DFT results

[DFT (PBEsol)] single layer of NbOI2-type TaOCl2, relaxed from a polar start (remark: not checked against measurements; it has no polar well): repeat distance along the metal-oxygen chains = 3.840 Å, lattice constant along the direction of the halogen bridges = 6.605 Å, height difference h between the uppermost and lowermost atomic planes = 3.89 Å, dimerization of the metal atoms, long minus short metal–metal separation across the halogen bridges = 0.804 Å